Computed values

- C occupying one O site near the interface between (001)-oriented bixbyite In<sub>2</sub>O<sub>3</sub> and an amorphous Al<sub>2</sub>O<sub>3</sub> overlayer, in bixbyite In<sub>2</sub>O<sub>3</sub>, 2.5 Å from interface 1: TASK (remark: one site in one model; includes a wider rearrangement of the stack; the same calculation in HSE06 missed its lab check) charge-transition level (+4/+2) above the valence band edge of bixbyite In<sub>2</sub>O<sub>3</sub> 1.54 eV